a regular Si-O bond near the interface of amorphous Y2O3 on amorphous SiO2, 0.7 Å into the amorphous SiO2 from interface 1, total charge 0, reaction: among the atoms of Si-O + a free H atom, a step that breaks Y-O, Y-O and Si-O and forms Y-O, Y-O, Y-O and O-H / HISS (remark: one path at one site in one model; a more direct path may be much lower; an end point may not be fully relaxed; may include a change elsewhere in the stack; not checked against measurements) / energy of the transition state relative to the neutral site alone and a free H atom 1.62 eV